According to HSE06, Ba1 Lu2 O4 in #227 has a computed minimum vertical band gap of 4.934 eV. At the HSE06 level, lead monosulfide (PbS) in #63 shows a computed minimum vertical band gap of 1.685 eV and a m_h* (harmonic average over directions) of 0.215 mₑ. As measured, PbS (Fm-3m) has a hole mass of 0.1 m_e. As measured, PbS (rocksalt, Fm-3m) has a smallest direct gap of 0.41 eV (300 K, direct). At the r2SCAN level, diindium trioxide (In2O3) in #12 (biaxial ε_∥ = +1.5%, (001) plane) shows a computed minimum vertical band gap of 1.254 eV. When unstrained In2O3 (bixbyite, Ia-3) is measured, the optical gap is 3.71 eV. At the r2SCAN+D4 level, C2H8N4O3 in #14 (2 GPa) shows a computed minimum vertical band gap of 5.856 eV.